- ordered Sn0.5Ge0.25Si0.25 (Pmm2), (001) biaxial strain, ε = +1%: DFT-LDA density of electronic states g(E) within roughly 0.2 eV on either side of the Fermi level 0.062 states/eV per atom, strain energy 1.442 meV per atom, mean in-plane stress σ∥ (positive = tensile) 0.932 GPa
- ordered Si0.5Ge0.5 (P-3m1), uniaxially strained by -1.5% along [0001]: GFN1-xTB (tight binding) theoretical band gap Eg 0.35 eV; vs lab value: Si0.5Ge0.5 (alloy, amorphous): optical gap = 1.43 eV (film, hydrogenated a-Si,Ge:H, about 50 at.% Ge, magnetron sputtered, Tauc plot)
- PbHgS2 (R3m): DFT (PBE) E_f -0.24 eV per atom
- HfSnS4 (P-3m1), +0.5% uniaxial strain along [11-20]: DFT (PBE) theoretical band gap Eg 0.90 eV